compound & space group & system & functional & remark & result \\
\hline
TiRh5 & Cmmm & under uniaxial strain of -2% in the [001] direction & HSE06 & - & lowest zone-centre optic mode frequency (negative when imaginary) 132.6 cm-1 \\
BaAu3In & I4mm & - & PET-MAD-S 1.6 (machine-learned potential) & - & volume per atom 25.4 Å3/atom \\
Ag2NaLiZn2Se4 & C222 & - & vdW-DF2 & - & electron effective mass 0.13 m_0 \\
Be3Zn3S5Se & P3m1 & +1% equibiaxial strain in (0001) & PBEsol & - & static εr 8.6 \\
HfTeHBr & R3m & - & LDA & - & calculated band gap Eg 1.43 eV \\
LaPdInGa2 & F222 & - & LDA & - & DOS within ~0.4 eV of EF 0.484 states/eV per atom \\
Li2H4O2BrI & Pmm2 & under uniaxial strain of -0.5% in the [001] direction & PBEsol & - & volume per atom 13.6 Å3/atom \\
Hg5S4Se & I4/mmm & - & r2SCAN & - & DOS within ~0.2 eV of EF 0.443 states/eV per atom \\
gamma-InSe & R3m & -3% biaxial strain in the (0001) plane & r²SCAN+D4 & - & energy relative to the unstrained structure 15.49 meV per atom; average in-plane stress (tensile positive) -2.856 GPa \\
SrLaGe4 & I-4m2 & - & r2SCAN & - & ρλ figure of merit for c-axis transport 26.16 10⁻¹⁶ Ω m² \\
Li2TaNbO6 & Amm2 & -0.5% equibiaxial strain in (001) & vdW-DF2 & - & volume per atom 14.8 Å3/atom \\
Fr2CuAgO4 & Amm2 & under uniaxial strain of +1% in the [100] direction & PBEsol & - & energy relative to the unstrained structure 0.889 meV per atom; uniaxial stress (tension positive) 1.216 GPa \\
Ti2HfRh3 & P4/mmm & - & PBEsol & - & electron-phonon resistivity at 300 K 47.7 uOhm cm \\
BeCd2O3 & Imm2 & -2.4% equibiaxial strain in (001) & r2SCAN & - & lowest zone-centre optic mode frequency (negative when imaginary) 56.11 cm-1 \\
ZrRuSn & P-62m & - & PET-OMat-S (machine-learned potential) & - & elastic modulus C44 85.82 GPa; VRH Poisson's ratio 0.321; longitudinal sound speed in the polycrystalline material 5.020 km s⁻¹; aggregate shear-wave velocity VS 2.580 km s⁻¹; Debye temperature from elastic constants 322.1 K \\
LaBiAl2O6 & Imm2 & - & PBEsol & doubtful: this method may have relaxed the cell to another structure than the given one & lowest zone-centre optic mode frequency (negative when imaginary) 26.59 cm-1 \\